Calculated properties

| compound | space group | case | method | remark | result |
|---|---|---|---|---|---|
| rhombohedral SrGeH₆ | R3̄m | - | PET-MAD-S 1.6 (machine-learned potential) | - | volume 10.5 Å³/atom |
| monoclinic C₆H₄BBrO₂ | C2/c | -0.75% (001) biaxial strain | HSE06+D3 | doubtful | hole mass (harmonic mean over directions) 2.869 m_e |